Computed values

compound, space group, system, theory, remark, result
Hf₂Ta₃C₅, No. 166, under an applied pressure of 4.5 GPa, PET-MAD-S 1.6 (machine-learned potential), -, V/N 11.4 Å³/atom
ZrSi₂N₄, No. 160, -, DFT-PBEsol, doubtful, harmonic average of the effective mass of holes over crystal directions 0.930 mₑ
TaSTe, No. 187, -, rev-vdW-DF2, -, V/N 22.5 Å³/atom
PtNiAl₃, No. 156, "ε_[11̄00] = -0.8%, uniaxial", DFT-PBE, -, computed VBM–CBM gap 0.00 eV